Simulation summary

Compound; Case; Theory; Remark; Atomic binding energy to the surface, referenced to the atom in vacuum (positive if bound) [eV]
single Co adatom on Si(111), with one CH3 on each top Si atom; unreacted with the surface; rev-vdW-DF2; "the same calculation in r2SCAN+rVV10 missed its lab check; an atom lies within the surface"; 3.60